Calculated properties

α-cristobalite SiO2(101) with 4.9 F per nm², etch step (*O)2SiF2 + H2O(g) → (*O)SiF2(OH) + *OH (H2O breaking the Si-O back bond; once the site has reacted with 1 HF), 1.63 nm² cell by r2SCAN+rVV10 (remark: charges from the smooth valence density) → transition-state Bader charge q of the reacting silicon atom 3.27 e, transition-state Bader charge q of the reacting hydrogen atom 0.67 e